Simulation summary

Ge3TeSSe4 (P3m1, no. 156), in the unit cell of Pt3TeSSe4; r²SCAN+D3(BJ); reflectance at 589 nm: 61.88 %; refractive index at 589 nm: 2.677; extinction coefficient at 589 nm: 3.817; refractive index at 193 nm: 1.073; extinction coefficient at 193 nm: 2.293